DFT results

r2SCAN predicts that Ni4P3S5 in R3 has a shear modulus μ of 68.1 GPa, an E-modulus of 169 GPa, a Poisson coefficient of 0.24, a density ρ of 4.67 g cm⁻³, a bulk modulus B of 108 GPa and an A^U of 0.01.
r2SCAN+U shifted to the HSE06 gap predicts that CrK2OF5 in Cmcm has a photon energy at which the direct absorption coefficient reaches 1 μm⁻¹ of 5.11 eV, a computed onset energy in excess of the band gap Eg of 0.95 eV, a photon energy at which the direct absorption coefficient reaches 10 μm⁻¹ of 5.43 eV, an α at 589 nm (direct transitions only) of 0.00 per μm and an ideal solar conversion efficiency of a 0.5 micron thick PV cell without phonon-assisted absorption of 0.0 %.